Computed values

With DFT (r2SCAN), we obtain for hexagonal Hf3Pt2Ag3 (P-62m, #189) a formation enthalpy of -0.56 eV/atom. With r²SCAN+SOC, we obtain for tetragonal V8Ru (I4/mmm, #139) a formation enthalpy of -0.18 eV/atom. With DFT-PBEsol, we obtain for hexagonal Pd6Sn2Si (P-62m, #189) a formation enthalpy of -0.67 eV/atom. With hybrid DFT (HSE06), we obtain for monoclinic TiMo2Si3Ge3 (C2, #5) a formation enthalpy of -0.36 eV/atom. With DFT (r2SCAN), we obtain for monoclinic Zn7S3TeSe3 (Cm, #8) a formation enthalpy of -0.84 eV/atom. With BEEF-vdW, we obtain for trigonal Pd2NiTe6 (P-31m, #162) a formation enthalpy of -0.25 eV/atom. Calculations on triclinic LaY3Cu4S4Te4 (P1, #1) with DFT (r2SCAN) yield a formation enthalpy of -1.40 eV/atom. Calculations on tetragonal HfIr2In (I4/mmm, #139) with PET-MAD-S 1.6 (machine-learned potential) yield a formation enthalpy of -0.75 eV/atom.